Relaxed structures from a DFT study of an ordered monolayer of the phosphonic acid C11H26NO3P (R-PO(OH)2 → RPO3H* + ½ H2, R = 11-aminoundecyl) on bare NiAl(110)

They can include metastable forms, forms that only their symmetry keeps from distorting, and reference structures, such as a clean host or a free molecule. Many lattices were held, and may come from another functional. Learned potentials proposed many of the starting structures, and made any amorphous part.

A slab (8 Al, 11 C, 25 H, 1 N, 8 Ni, 3 O and 1 P atoms), relaxed in rev-vdW-DF2 with the first 8 atoms held:
57
Lattice="-2.8575 4.0411 0 -2.8575 -4.0411 0 0 0 42" pbc="T T F"
Ni -2.857 -2.02 1
Al -4.286 0 1
Al -1.429 0 1
Ni -2.857 2.021 1
Al -1.429 -2.021 3.021
Ni -2.857 0 3.021
Ni 0 0 3.021
Al -1.429 2.021 3.021
Al -4.285 -0.001 5.017
Al -1.431 -0.001 5.01
Ni -2.858 -2.022 5.053
Ni -2.858 2.02 5.115
Ni -2.85 -0.013 6.891
Ni -0.008 0.001 6.888
Al -4.266 -2.027 7.371
Al -1.449 -2.032 7.383
O -1.574 2.045 9.246
O -4.143 1.967 9.286
H -2.574 -3.558 9.895
P -2.85 2.325 10.055
O -2.856 3.837 10.554
H -2.815 0.336 11.286
C -2.833 1.4 11.59
H -3.569 -2.396 11.928
H -3.8 1.576 12.097
C -1.647 1.724 12.507
H -4.581 -1.272 12.857
H -1.692 -0.267 13.347
C -1.582 0.776 13.705
H -5.152 0.588 13.847
H -2.445 0.963 14.375
C -3.138 -3.156 14.5
H -2.95 -2.1 14.775
H -3.454 3.033 15.497
H -3.895 -0.487 15.769
C -0.279 0.021 15.761
C -4.636 -0.041 16.459
H -1.044 0.402 16.467
H -4.276 0.987 16.664
H -2.221 2.197 17.571
H -2.6 -1.496 17.694
C -4.658 -0.836 17.764
C -3.277 -0.978 18.402
H -5.35 -0.352 18.48
H -2.838 0.029 18.55
H -3.716 -2.732 19.587
H -4.085 1.644 19.63
C -3.282 -1.724 19.736
C -1.883 -1.854 20.339
H -3.953 -1.21 20.45
H -1.428 -0.852 20.46
H -5.185 0.475 21.591
H -2.748 0.859 21.59
C -1.856 -2.563 21.688
N -3.336 1.431 22.204
H -2.47 -1.997 22.411
H -3.31 0.984 23.124

A slab (8 Al, 11 C, 25 H, 1 N, 8 Ni, 3 O and 1 P atoms), relaxed in rev-vdW-DF2 with the first 8 atoms held:
57
Lattice="-2.8575 4.0411 0 -2.8575 -4.0411 0 0 0 42" pbc="T T F"
Ni -2.857 -2.02 1
Al -4.286 0 1
Al -1.429 0 1
Ni -2.857 2.021 1
Al -1.429 -2.021 3.021
Ni -2.857 0 3.021
Ni 0 0 3.021
Al -1.429 2.021 3.021
Al -4.283 -0.002 5.029
Al -1.43 -0.002 4.999
Ni -2.857 -2.023 5.051
Ni -2.859 2.019 5.113
Ni -2.823 -0.014 6.89
Ni -0.03 0 6.887
Al -4.261 -2.013 7.365
Al -4.302 1.993 7.389
O -1.562 2.096 9.235
O -4.128 1.927 9.303
H -2.569 -3.552 9.923
P -2.838 2.327 10.057
O -2.894 3.839 10.558
H -2.578 0.354 11.298
C -2.732 1.407 11.595
H -3.527 -2.042 11.871
H -3.709 1.466 12.109
C -1.587 1.91 12.481
H -4.681 -1.112 12.836
H -1.007 0.001 13.326
C -1.292 1.01 13.681
H -2.136 -2.289 13.907
H -2.208 0.878 14.29
C -3.033 -2.44 14.541
H -3.334 -1.424 14.868
H -5.155 -0.223 15.456
C -2.635 -3.257 15.768
H -3.52 1.653 15.895
H -0.66 0.621 16.416
C -4.387 1.478 16.563
H -1.88 -1.554 16.857
H -3.53 -0.265 17.526
C -3.908 0.737 17.809
H -1.976 1.7 17.847
H -4.762 0.556 18.49
C -2.816 1.512 18.544
H -3.204 2.514 18.814
H -1.871 -0.166 19.529
H -3.236 -2.179 19.778
C -2.278 0.828 19.8
H -3.105 0.628 20.507
C -1.2 1.657 20.494
H -4.466 -1.396 20.774
H -0.195 0.012 21.466
C -3.481 -3.039 21.744
H -1.724 -1.961 21.762
N -2.514 -2.143 22.389
H -1.435 0.796 22.463
H -2.123 -2.576 23.229

A slab (8 Al, 11 C, 25 H, 1 N, 8 Ni, 3 O and 1 P atoms), relaxed in rev-vdW-DF2 with the first 8 atoms held:
57
Lattice="-2.8575 4.0411 0 -2.8575 -4.0411 0 0 0 42" pbc="T T F"
Ni -2.857 -2.02 1
Al -4.286 0 1
Al -1.429 0 1
Ni -2.857 2.021 1
Al -1.429 -2.021 3.021
Ni -2.857 0 3.021
Ni 0 0 3.021
Al -1.429 2.021 3.021
Al -4.288 0.003 5.02
Al -1.428 0 5.009
Ni -2.86 -2.018 5.056
Ni -2.856 2.023 5.1
Ni -2.848 0.005 6.886
Ni -0.015 0.017 6.888
Al -4.273 -2.001 7.385
Al -1.452 -2.009 7.368
O -4.157 1.99 9.244
O -1.586 2.084 9.287
H -3.105 -0.462 9.934
P -2.879 1.74 10.062
O -2.865 0.238 10.595
H -3.002 3.757 11.221
C -2.915 2.71 11.567
H -2.148 -1.757 11.953
H -1.93 2.618 12.058
C -1.204 -1.686 12.522
H -3.882 1.36 12.968
H -1.503 0.356 13.144
C -1.365 -0.634 13.62
H -3.473 -0.966 13.97
H -0.427 -0.562 14.206
C -2.537 -0.908 14.561
H -2.415 -1.903 15.034
H -2.796 1.154 15.169
C -2.686 0.159 15.646
H -4.802 -0.135 16.008
H -1.748 0.212 16.235
C -3.862 -0.08 16.593
H -3.752 -1.071 17.078
H -4.093 1.993 17.185
C -3.995 1 17.668
H -3.254 -3.319 18.018
H -3.057 1.044 18.256
C -2.318 -3.269 18.611
H -5.076 -0.221 19.091
H -2.53 -1.197 19.215
C -2.459 -2.196 19.692
H -1.743 1.604 19.962
H -1.544 -2.168 20.315
C -3.682 -2.428 20.581
H -0.753 0.608 21.044
H -3.902 -0.372 21.221
C -3.845 -1.379 21.674
H -2.936 -1.385 22.316
N -2.239 2.436 22.42
H -2.248 1.486 22.804
H -2.307 3.076 23.215

A slab (20 Al, 22 C, 50 H, 2 N, 20 Ni, 6 O and 2 P atoms), relaxed in rev-vdW-DF2 with the first 20 atoms held:
122
Lattice="-8.5724 8.0821 0 -2.8575 -4.0411 0 0 0 42" pbc="T T F"
Ni -2.857 -2.02 1
Al -4.286 0 1
Al -1.429 0 1
Ni -8.572 2.021 1
Ni -5.715 2.021 1
Ni -2.858 2.021 1
Al -10.001 4.041 1
Al -7.144 4.041 1
Al -4.286 4.041 1
Ni -8.572 6.062 1
Al -4.286 -2.021 3.021
Al -1.429 -2.021 3.021
Ni -5.715 0 3.021
Ni -2.857 0 3.021
Ni 0 0 3.021
Al -7.144 2.021 3.021
Al -4.286 2.021 3.021
Ni -8.572 4.041 3.021
Ni -5.715 4.041 3.021
Al -7.144 6.062 3.021
Ni -2.867 -2.024 5.04
Al -7.142 0.002 5.023
Al -4.295 -0.008 5.045
Al -1.444 -0.003 5.012
Ni -8.575 2.016 5.036
Ni -5.692 2.018 5.028
Al -9.998 4.042 5.048
Al -7.126 4.038 5.022
Ni -2.866 2.018 5.129
Ni -8.576 6.061 5.131
Ni -5.744 -0.017 6.927
Ni -2.855 -0.013 6.914
Ni -0.055 0.009 6.894
Ni -8.52 4.044 6.899
Ni -5.685 4.03 6.933
Al -7.123 2.02 7.164
Al -7.082 6.084 7.311
Al -4.281 -2.02 7.429
Al -1.464 -2.041 7.374
Al -4.335 1.989 7.447
O -7.236 6.111 9.16
O -4.461 -1.956 9.313
O -9.808 5.913 9.265
O -4.172 1.97 9.355
H -2.618 -3.698 10.036
H -5.346 0.491 10.014
P -8.499 6.231 10.022
P -2.882 2.349 10.127
O -5.765 -0.176 10.622
O -8.546 7.69 10.668
H -8.512 4.11 10.964
H -2.933 0.335 11.287
C -8.352 5.111 11.41
H -6.186 5.146 11.361
C -2.865 1.383 11.638
H -3.58 -2.414 11.893
C -6.991 5.169 12.117
H -9.19 5.289 12.107
H -3.8 1.595 12.189
C -4.482 -2.481 12.525
H -6.929 3.049 12.512
H -6.892 6.126 12.663
H -1.555 -0.557 12.903
H -4.549 -1.529 13.082
C -6.816 3.994 13.079
H -4.652 4.003 13.052
C -1.473 0.379 13.488
H -10.746 4.41 13.524
H -7.633 4.003 13.828
C -5.469 3.99 13.8
H -5.407 1.852 14.125
H -2.318 0.368 14.203
C -3.008 -3.685 14.253
H -5.359 4.922 14.389
H -8.697 6.293 14.527
C -5.311 2.782 14.722
H -3.145 2.774 14.786
H -2.9 -2.766 14.862
C -8.589 7.204 15.149
H -9.284 3.099 15.196
H -6.155 2.763 15.441
C -3.995 2.753 15.497
H -3.989 0.609 15.796
H -0.86 -0.903 15.866
C -10.126 3.093 15.916
H -3.901 3.675 16.103
H -7.256 4.986 16.191
C -3.869 1.529 16.404
H -1.707 1.484 16.465
H -10.006 4.008 16.529
C -7.154 5.898 16.811
H -7.851 1.827 16.872
H -4.716 1.521 17.119
C -2.554 1.461 17.178
H -2.534 -0.692 17.429
H -8.007 5.878 17.518
C -8.696 1.794 17.588
H -5.298 -1.678 17.809
H -5.841 3.686 17.845
C -2.441 0.216 18.059
H -0.277 0.182 18.146
H -8.591 2.704 18.213
H -6.388 0.499 18.411
C -5.696 4.59 18.468
H -3.298 0.175 18.76
C -1.134 0.165 18.85
H -9.724 6.102 19.114
C -7.195 0.472 19.166
H -6.509 4.575 19.22
H -4.292 2.363 19.386
H -3.893 -2.968 19.471
C -1.029 -1.068 19.74
H -7.054 1.369 19.801
H -7.546 6.957 19.883
C -4.151 3.259 20.016
H -1.868 -1.074 20.458
N -8.351 7.033 20.513
N -5.646 -0.833 20.565
H -4.946 3.224 20.794
H -2.615 2.32 21.042
H -8.308 6.231 21.147
H -5.512 -0.095 21.26

A slab (20 Al, 22 C, 50 H, 2 N, 20 Ni, 6 O and 2 P atoms), relaxed in rev-vdW-DF2 with the first 20 atoms held:
122
Lattice="-8.5724 8.0821 0 -2.8575 -4.0411 0 0 0 42" pbc="T T F"
Ni -2.857 -2.02 1
Al -4.286 0 1
Al -1.429 0 1
Ni -8.572 2.021 1
Ni -5.715 2.021 1
Ni -2.858 2.021 1
Al -10.001 4.041 1
Al -7.144 4.041 1
Al -4.286 4.041 1
Ni -8.572 6.062 1
Al -4.286 -2.021 3.021
Al -1.429 -2.021 3.021
Ni -5.715 0 3.021
Ni -2.857 0 3.021
Ni 0 0 3.021
Al -7.144 2.021 3.021
Al -4.286 2.021 3.021
Ni -8.572 4.041 3.021
Ni -5.715 4.041 3.021
Al -7.144 6.062 3.021
Al -4.226 0.017 4.976
Al -1.412 0.012 5.037
Al -10.003 4.024 5.038
Al -7.205 4.022 4.987
Ni -8.605 6.054 5.038
Ni -2.83 -2.021 5.109
Ni -8.595 1.982 5.056
Ni -2.817 2.051 5.066
Al -4.299 4.025 5.117
Ni -5.728 2.009 5.15
Ni -5.485 -0.008 6.861
Ni -2.817 0.011 6.931
Ni -11.421 4.049 6.941
Ni -5.965 3.992 6.89
Ni -8.61 4.011 6.977
Al -7.202 6.064 7.18
Al -7.226 1.918 7.295
Al -4.229 2.058 7.265
Al -4.246 -2.039 7.436
Al -9.961 6.068 7.464
O -7.065 1.258 9.029
O -4.376 2.693 8.997
O -4.133 -1.995 9.383
O -1.566 -1.927 9.419
P -4.261 3.984 9.826
H -0.543 -0.558 9.876
P -2.846 -2.42 10.139
H -5.134 -0.787 10.232
H -6.467 3.546 10.351
O -11.355 4.098 10.369
H -8.964 2.095 10.46
O -5.798 -0.197 10.703
C -5.68 4.062 10.934
H -3.097 0.304 11.185
C -6.159 5.463 11.335
H -7.231 5.399 11.589
C -2.965 -1.796 11.815
H -5.462 3.427 11.811
H -8.797 4.072 11.972
H -3.981 -2.104 12.117
C -2.787 -0.293 12.065
H -1.715 -0.09 12.225
H -7.198 2.146 12.288
H -2.271 -2.389 12.432
C -8.276 2.051 12.515
H -3.494 2.263 12.886
C -8.876 3.414 12.859
H -9.963 3.286 13.026
H -4.675 0.009 13.054
C -3.603 0.138 13.288
H -8.343 1.384 13.396
H -8.877 6.092 13.464
C -3.355 1.573 13.741
H -7.186 4.273 13.925
H -3.383 -0.549 14.13
H -2.3 1.684 14.06
C -8.27 4.112 14.076
C -8.963 5.445 14.36
H -10.047 5.257 14.496
H -6.952 0.085 14.589
H -5.324 1.925 14.57
H -0.549 0.068 14.875
C -4.267 1.995 14.893
H -8.358 3.456 14.963
C -3.981 3.399 15.417
H -7.371 6.427 15.459
C -8.451 6.214 15.574
H -5.78 -0.579 15.73
H -4.159 1.268 15.723
C -0.647 -0.563 15.782
H -1.728 -0.794 15.869
H -7.568 1.89 16.223
H -3.765 -1.892 16.286
H -5.938 3.727 16.282
H -8.545 5.589 16.482
C -4.876 3.812 16.585
H -10.563 4.517 16.933
C -3.068 -3.808 17.009
C -7.456 1.189 17.073
C -3.874 -2.523 17.192
H -2.095 1.281 17.271
H -6.401 1.263 17.394
H -4.732 3.103 17.423
H -4.182 0.085 17.714
H -8.266 3.75 17.733
H -0.319 -0.406 17.907
H -6.564 5.564 17.923
C -8.363 1.645 18.217
C -3.459 -1.713 18.414
H -2.371 -1.5 18.356
N -4.299 -0.51 18.54
C -8.116 3.098 18.613
H -7.058 3.223 18.91
H -5.345 5.025 19.091
H -3.609 -2.325 19.323
H -4.006 0.056 19.34
H -10.073 3.463 19.446
C -9.017 3.597 19.737
N -8.794 5.032 19.975
H -7.83 5.194 20.279
H -8.849 2.968 20.64
H -9.4 5.374 20.725

A slab (20 Al, 22 C, 50 H, 2 N, 20 Ni, 6 O and 2 P atoms), relaxed in rev-vdW-DF2 with the first 20 atoms held:
122
Lattice="2.8575 8.0821 0 -5.7149 4.0411 0 0 0 42" pbc="T T F"
Ni -2.857 2.021 1
Ni 0 2.021 1
Al -4.286 4.041 1
Al -1.429 4.041 1
Al 1.429 4.041 1
Ni -2.857 6.062 1
Ni 0 6.062 1
Al -1.429 8.082 1
Al 1.429 8.082 1
Ni -2.858 10.103 1
Ni 0 0 3.021
Al -1.429 2.021 3.021
Ni -2.857 4.041 3.021
Ni 0 4.041 3.021
Al -4.286 6.062 3.021
Al -1.429 6.062 3.021
Al 1.429 6.062 3.021
Ni -2.857 8.082 3.021
Ni 0 8.082 3.021
Al -1.429 10.103 3.021
Ni -2.832 2.003 5.038
Al -4.247 4.037 4.985
Al -1.418 4.041 5.033
Al 1.42 4.044 5.03
Al -1.463 8.091 4.986
Ni -2.885 10.122 5.025
Ni 0.012 2.016 5.095
Ni -2.851 6.066 5.141
Ni -0.015 6.068 5.106
Al 1.42 8.082 5.076
Ni -2.833 4.011 6.921
Ni 0.005 4.045 6.946
Ni -5.575 4.069 6.852
Ni -0.159 8.043 6.873
Ni -2.877 8.115 6.929
Al -1.437 10.107 7.135
Al -1.448 2.005 7.347
Al -4.282 6.089 7.382
Al 1.452 6.088 7.369
Al -1.425 6.003 7.468
O -1.537 1.298 9.067
O 1.459 6.774 9.111
H -2.798 8.565 9.181
O -4.155 6.058 9.305
O -1.608 6.018 9.361
P 1.595 8.099 9.883
H -4.95 4.839 10.018
P -2.875 6.564 10.036
O -2.845 8.152 10.102
O -5.524 4.161 10.506
H -0.443 7.564 10.872
H -0.21 10.099 11.043
C 0.457 8.054 11.272
C -3.018 6.139 11.775
H 1.27 3.73 11.885
H -3.013 5.04 11.875
C 0.098 9.426 11.863
H 0.549 2.129 12.049
H 0.89 7.375 12.029
H -1.869 1.803 12.332
H -2.113 6.522 12.278
C -4.298 6.78 12.351
H -1.91 8.859 12.366
H -4.572 3.272 12.621
C -1.045 9.319 12.876
C -1.494 10.662 13.454
H 0.039 4.594 13.675
H -0.758 8.634 13.699
H -3.551 10.067 13.735
H -0.755 3.041 13.949
C -4.315 6.973 13.867
H -3.528 3.038 14.039
H -0.602 0.432 14.099
H -3.436 7.569 14.18
C 0.112 3.656 14.265
C -2.739 10.528 14.334
H -4.241 6.001 14.388
C 2.476 7.806 14.923
H 0.427 7.171 15.211
H -2.534 9.815 15.158
H -1.421 5.626 15.394
H -5.289 4.233 15.52
H 0.524 9.674 15.591
C -0.043 3.994 15.744
H -2.199 4.062 15.662
C 1.238 7.641 15.804
C -1.369 4.707 16.013
H 0.8 4.632 16.073
H 0.011 3.069 16.347
C 0.735 8.952 16.404
H 1.471 6.941 16.628
H -1.301 8.272 16.67
H -1.317 1.313 17.02
H -1.3 10.779 16.963
H -3.023 6.664 17.063
H -3.774 5.083 17.313
C -0.516 8.78 17.265
C -1.618 5.069 17.475
C -2.972 5.749 17.685
H -0.808 5.736 17.833
C -1.067 10.1 17.804
H -1.567 4.153 18.093
H -0.283 8.102 18.109
H -3.101 9.417 18.051
H -3.147 2.525 18.409
H 1.035 3.641 18.676
C -2.322 9.924 18.651
H 0.286 2.058 18.94
C -3.269 6.113 19.14
N -2.857 11.231 19.065
C -4.636 6.775 19.31
H -2.477 6.789 19.52
H -2.09 9.25 19.505
H -5.024 3.644 19.638
H 2.026 7.073 19.65
H -3.214 5.199 19.765
H -0.633 4.569 20.282
C 0.763 3.123 20.75
N -0.58 3.714 20.843
H -4.146 7.83 21.129
H 0.777 2.22 21.387
H -0.797 3.977 21.806

A slab (20 Al, 22 C, 50 H, 2 N, 20 Ni, 6 O and 2 P atoms), relaxed in rev-vdW-DF2 with the first 20 atoms held:
122
Lattice="-8.5724 8.0821 0 -2.8575 -4.0411 0 0 0 42" pbc="T T F"
Ni -2.857 -2.02 1
Al -4.286 0 1
Al -1.429 0 1
Ni -8.572 2.021 1
Ni -5.715 2.021 1
Ni -2.858 2.021 1
Al -10.001 4.041 1
Al -7.144 4.041 1
Al -4.286 4.041 1
Ni -8.572 6.062 1
Al -4.286 -2.021 3.021
Al -1.429 -2.021 3.021
Ni -5.715 0 3.021
Ni -2.857 0 3.021
Ni 0 0 3.021
Al -7.144 2.021 3.021
Al -4.286 2.021 3.021
Ni -8.572 4.041 3.021
Ni -5.715 4.041 3.021
Al -7.144 6.062 3.021
Al -1.384 0.018 4.972
Ni -8.605 2.015 5.04
Al -7.138 4.026 5.028
Al -4.342 4.026 4.974
Al -9.991 4.057 5.047
Ni -2.828 -1.99 5.058
Al -4.288 -0.014 5.128
Ni -5.724 1.981 5.054
Ni -8.554 6.068 5.127
Ni -2.862 2.014 5.156
Ni -2.862 -4.013 6.928
Ni -5.97 -0.051 6.883
Ni -2.616 -0.001 6.887
Ni -8.534 4.062 6.919
Ni -5.724 4.016 6.969
Al -7.183 2.037 7.162
Al -4.238 -1.949 7.332
Al -4.363 1.909 7.31
Al -7.086 6.085 7.389
Al -9.969 6.023 7.463
O -4.381 -1.287 9.067
O -4.306 1.309 9.071
O -7.194 6.189 9.258
O -9.749 5.877 9.406
H -6.841 0.026 9.451
P -4.698 0.02 9.82
H -10.891 4.552 9.945
P -8.462 6.408 10.093
O -6.237 0.064 10.245
O -8.638 7.955 10.424
H -6.628 4.387 10.941
H -2.762 0.13 11.113
H -3.8 -2.179 11.432
C -3.825 -0.024 11.378
H -8.008 3.477 11.568
C -8.229 5.651 11.714
C -7.377 4.367 11.752
H -4.147 0.847 11.973
C -4.009 -1.349 12.127
H -9.218 5.504 12.178
H -7.723 6.437 12.303
H -5.064 -1.46 12.438
H -5.066 2.969 12.438
H -10.997 4.606 12.962
H -2.103 -1.008 13.078
C -6.66 4.267 13.102
H -6.402 2.116 13.237
H -6.027 5.171 13.22
C -3.081 -1.456 13.339
C -5.779 3.033 13.283
C -2.841 -2.891 13.805
H -7.401 4.313 13.925
H -0.946 0.665 14.053
H -3.513 1.601 14.095
H -3.474 -0.854 14.176
H -9.395 3.342 14.416
C -5.011 3.078 14.608
H -4.323 3.947 14.595
H -9.61 5.804 14.814
C -4.217 1.812 14.923
H -4.912 0.948 14.959
C -10.468 5.127 15.003
C -9.922 3.734 15.309
H -5.722 3.272 15.436
H -7.899 7.073 15.498
H -2.073 0.275 15.77
H -2.402 -2.549 15.899
H -7.748 2.059 15.888
H -5.54 -1.338 16.163
C -3.432 1.89 16.235
H -8.173 4.49 16.319
C -8.968 3.739 16.502
C -2.734 0.582 16.602
H -3.493 -0.218 16.707
C -8.312 2.389 16.783
H -6.236 5.659 16.94
H -4.116 2.181 17.055
H -9.135 7.137 17.321
H -6.011 0.866 17.357
H -9.504 4.089 17.406
H -4.034 -2.571 17.822
H -6.633 3.231 17.848
C -1.913 0.646 17.889
C -7.379 2.424 17.993
C -1.201 -0.673 18.185
C -6.647 1.105 18.229
H -1.947 -1.484 18.285
H -7.385 0.281 18.305
H -2.591 0.884 18.73
H -7.958 2.707 18.893
H -7.665 5.903 18.874
H -11.036 4.23 19.369
C -8.913 7.44 19.441
H -5.545 -0.939 19.456
C -5.784 1.113 19.485
H -5.1 1.983 19.452
N -4.963 -0.103 19.556
N -8.285 6.125 19.66
H -0.98 -0.427 20.317
H -6.44 1.265 20.369
H -4.488 -0.178 20.458
H -7.694 6.146 20.496
